## RbAuBr₆ (No. 2)
r²SCAN+SOC results
SOC-induced valence-band spin splitting: 0.00 meV
valence-band spin-splitting coefficient α: 0.00 eV Å
CB spin splitting: 0.00 meV
spin-splitting strength α in the conduction band: 0.00 eV Å

## Rb₄Hg₃Cl₁₀ (No. 139)
r²SCAN+SOC results
SOC-induced valence-band spin splitting: 0.00 meV
valence-band spin-splitting coefficient α: 0.00 eV Å
CB spin splitting: 0.00 meV
spin-splitting strength α in the conduction band: 0.00 eV Å

## ordered K₀.₅Na₁.₅CuAs (No. 6)
r²SCAN+SOC results
SOC-induced valence-band spin splitting: 0.00 meV
valence-band spin-splitting coefficient α: 0.09 eV Å
CB spin splitting: 0.00 meV
spin-splitting strength α in the conduction band: 0.14 eV Å

## Sr2SiO4 (Fddd)
r²SCAN+SOC results
SOC-induced valence-band spin splitting: 0.00 meV
valence-band spin-splitting coefficient α: 0.00 eV Å
CB spin splitting: 0.00 meV
spin-splitting strength α in the conduction band: 0.00 eV Å

## CsH2PO3 (P21/c)
r²SCAN+SOC results
SOC-induced valence-band spin splitting: 0.00 meV
valence-band spin-splitting coefficient α: 0.00 eV Å
CB spin splitting: 0.00 meV
spin-splitting strength α in the conduction band: 0.00 eV Å

## BiOF (Pnma)
r²SCAN+SOC results
SOC-induced valence-band spin splitting: 0.00 meV
valence-band spin-splitting coefficient α: 0.00 eV Å
CB spin splitting: 0.00 meV
spin-splitting strength α in the conduction band: 0.00 eV Å

## NaPO₃ (sodium metaphosphate) (No. 2)
r²SCAN+SOC results
SOC-induced valence-band spin splitting: 0.00 meV
valence-band spin-splitting coefficient α: 0.00 eV Å
CB spin splitting: 0.00 meV
spin-splitting strength α in the conduction band: 0.00 eV Å

## Sr₃Al₂Bi₄ (No. 15)
r²SCAN+SOC results
SOC-induced valence-band spin splitting: 0.00 meV
valence-band spin-splitting coefficient α: 0.00 eV Å
CB spin splitting: 0.00 meV
spin-splitting strength α in the conduction band: 0.00 eV Å

## LuTeBr (No. 59)
r²SCAN+SOC results
SOC-induced valence-band spin splitting: 0.00 meV
valence-band spin-splitting coefficient α: 0.00 eV Å
CB spin splitting: 0.00 meV
spin-splitting strength α in the conduction band: 0.00 eV Å

## LiHgPO₄ (No. 113)
r²SCAN+SOC results
SOC-induced valence-band spin splitting: 39 meV
valence-band spin-splitting coefficient α: 0.55 eV Å
CB spin splitting: 0.00 meV

## Ca₃WO₆ (tricalcium tungstate) (No. 148)
r²SCAN+SOC results
SOC-induced valence-band spin splitting: 0.00 meV
valence-band spin-splitting coefficient α: 0.00 eV Å
CB spin splitting: 0.00 meV
spin-splitting strength α in the conduction band: 0.00 eV Å

## K₂TeO₂F₄ (No. 87)
r²SCAN+SOC results
SOC-induced valence-band spin splitting: 0.00 meV
valence-band spin-splitting coefficient α: 0.00 eV Å
CB spin splitting: 0.00 meV
spin-splitting strength α in the conduction band: 0.00 eV Å